First-principles data

Crystal & Symmetry & System & Method & Computed band gap [eV] & lab value \\
\hline
tetragonal Ta$_6$CrRu & I4/mmm & - & HSE06 & 0.00 & - \\
Co2PtAl3 & - & (110) film, about 8 Å thick (on the ordered crystal's own axes), with Ga for the outermost Al & HSE06 & 0.00 & - \\
tetragonal YNbO$_4$ (1 0 1) & - & d$_{slab}$ = 4.7 Å & HSE12s & 5.52 & bulk YNbO4 (C2/c): optical gap = 4.4 eV (luminescence excitation spectrum) \\
Fe4Co5 & I4/mmm & - & EV93 & 0.00 & - \\
tetragonal ordered Ba$_{1.5}$Ca$_{0.5}$Ag$_2$SeTeF$_2$ & I4mm & - & optB88-vdW & 1.12 & - \\
FrK2Ag3Bi2 & R-3m & - & DD-r2SCANH & 1.69 & - \\
Fe$_5$Rh & - & (100)-cut slab, roughly 13 Å in thickness, outermost Fe sites occupied by Os & HSE06 & 0.00 & - \\
cubic PdNi$_5$Se$_8$ & F$\bar{4}$3m & - & HSE06 & 0.00 & - \\
Ti4IrCu & P4/mmm & (110) surface, 6.4 Å film & HSE06 & 0.00 & - \\
rhombohedral GdCuO$_2$ (11$\bar{2}$0) & R$\bar{3}$m & d$_{slab}$ = 5.4 Å & HISS & 3.22 & - \\
monoclinic ordered AgBr$_{0.5}$Cl$_{1.5}$ & Pm & atomically thin sheet, number of layers: 1 & HSE06+D3(BJ) & 0.00 & - \\
La2Pd3Zn6 & P-62m & (10-10) surface, 13.2 Å film & HISS & 0.00 & - \\
orthorhombic SrZn$_3$ & Pmmn & - & PBEsol & 0.00 & - \\
tetragonal Nb$_5$Cu (1 0 1) & P4/mmm & d$_{slab}$ = 12.4 Å & SG4 & 0.00 & - \\
tetragonal ordered NbW$_{0.2}$Mo$_{0.8}$ (1 0 1) & P4/mmm & d$_{slab}$ = 12.5 Å & r2SCAN+SOC & 0.00 & - \\
hexagonal Zr$_3$CoNi$_2$Al$_3$ (10$\bar{1}$0) & P$\bar{6}$2m & d$_{slab}$ = 17.6 Å & LDA & 0.00 & - \\
Sc$_3$GaO & - & (110)-cut slab, about 13 Å thick, orientation given in the ordered crystal's axes, with yttrium in place of the outermost scandium & HSE06 & 0.00 & - \\
orthorhombic V$_2$TiO$_5$ & Cmcm & - & HSE12 & 2.60 & - \\
orthorhombic ordered Hg$_{0.2}$Zn$_{0.8}$Te (1 0 0) & Imm2 & d$_{slab}$ = 4.3 Å & HSE03 & 2.66 & - \\
monoclinic TaTe$_2$Br$_2$ (1 1 0) & C2/m & d$_{slab}$ = 11.1 Å & HSE06 & 0.00 & - \\
rhombohedral Hf$_8$C$_4$N & R$\bar{3}$m & - & HSE06 & 0.00 & - \\
AgIn$_5$ & - & (010)-cut slab, roughly 13 Å in thickness, outermost In sites occupied by Ga & LDA & 0.00 & - \\
monoclinic LaAlO$_3$ (0 1 0) & C2/c & d$_{slab}$ = 9.8 Å & HSE06 & 4.28 & bulk LaAlO3 (amorphous): band gap = 5.6 eV \\
orthorhombic ordered HgSe$_{0.5}$Te$_{0.5}$ (1 1 0) & Pmn2$_1$ & d$_{slab}$ = 12.0 Å & PBEsol & 0.69 & - \\